r2SCAN+rVV10 run on free-standing ZrO2 slab (parent phase: tetragonal P42/nmc, orientation: (112), cation layers: 8), planes indexed in a 3.6 × 3.6 × 5.2 Å lattice, strained by +3% along both in-plane axes, bare surfaces (remark: not checked against measurements; it may have no barrier to the lower form; only metastable) finished: average net cation charge from Bader analysis in cation layer 1 from the surface, mean of both surfaces = 2.58 e, average net cation charge from Bader analysis in cation layer 2 from the surface, mean of both surfaces = 2.66 e, average net cation charge from Bader analysis in cation layer 3 from the surface, mean of both surfaces = 2.68 e, average net cation charge from Bader analysis in cation layer 4 from the surface, mean of both surfaces = 2.70 e
r2SCAN+rVV10 run on a free-standing (010) film of 6 cation layers cut from polar orthorhombic (Pca21) HfO2, polar axis c, at -1.5% biaxial strain, bare (remark: not checked against measurements) finished: average net cation charge from Bader analysis in cation layer 1 from the surface, mean of both surfaces = 2.59 e, average net cation charge from Bader analysis in cation layer 2 from the surface, mean of both surfaces = 2.64 e, average net cation charge from Bader analysis in cation layer 3 from the surface, mean of both surfaces = 2.66 e
r2SCAN+rVV10 run on Pca2_1 Hf0.5Zr0.5O2 (100) slab in vacuum (6 cation layers), c as the polar axis, Hf layers alternating with Zr layers, each surface carrying 2 adsorbed H2O per 26 Å² (remark: not checked against measurements) finished: ⟨q_Bader⟩ of cations in cation layer 1 (numbered from the surface that P points to) = 2.66 e, ⟨q_Bader⟩ of cations in cation layer 2 (numbered from the surface that P points to) = 2.67 e, ⟨q_Bader⟩ of cations in cation layer 3 (numbered from the surface that P points to) = 2.67 e, ⟨q_Bader⟩ of cations in cation layer 4 (numbered from the surface that P points to) = 2.67 e, ⟨q_Bader⟩ of cations in cation layer 5 (numbered from the surface that P points to) = 2.67 e, ⟨q_Bader⟩ of cations in cation layer 6 (numbered from the surface that P points to) = 2.69 e